DFT results

orthorhombic SrCuSb2 (Pnma)
functional: r2SCAN meta-GGA
atomic volume: 26.7 Å³ per atom

Ba2Mg7 (R-3m)
functional: r²SCAN+rVV10
ΔHf: -0.07 eV per atom

hexagonal Ta2Mo3Si (10-12) surface (P6_3/mmc)
functional: r²SCAN+rVV10
workfunction: 4.27 eV

tetragonal TiPd5Ge (P4/mmm)
functional: r2SCAN meta-GGA
net spin moment: 0.00 Bohr magnetons per atom

hexagonal AlTi3N2 (P6_3/mmc)
functional: r2SCAN meta-GGA
volumetric mass density: 4.64 g/cm^3
decomposition energy (negative if stable): 15 meV per atom
E_coh: 6.04 eV per atom
density of states at the Fermi energy: 0.50 per eV per atom

orthorhombic CrB (0 1 0) surface
functional: r2SCAN meta-GGA
workfunction: 4.34 eV
lab value: CrB (Cmcm): work function 3 eV (thermionic emission)

rhombohedral Mn6SbO12 (0001) surface (R-3)
functional: r2SCAN meta-GGA
workfunction: 5.78 eV

6H-BaTcO3 (P6_3/mmc)
functional: r2SCAN meta-GGA
volumetric mass density: 6.94 g/cm^3
decomposition energy (negative if stable): -73 meV per atom
E_coh: 5.78 eV per atom

orthorhombic LiCrTiO4 (Imma)
functional: r²SCAN+U
B0: 138 GPa

SrMg15Se8S8 (Fmm2)
functional: r²SCANh
net spin moment: 0.00 Bohr magnetons per atom

triclinic AgZn3GaS5 (P1), Sb replacing S
functional: r²SCAN, against HSE06's band edges
donor energy level below the bottom of the conduction band: 2.11 eV
acceptor level position above Ev: 1.23 eV
ionization energy of the deepest defect level, measured from the nearer band edge: 1.23 eV

chalcopyrite CuAlTe2
functional: the study of doping limits (r²SCAN+rVV10, against HSE06's band edges)
n-type doping limit below the conduction band minimum: 1.43 eV
EF − EV at the p-type doping limit: -0.33 eV
doping limit (lesser of n-type and p-type): -0.33 eV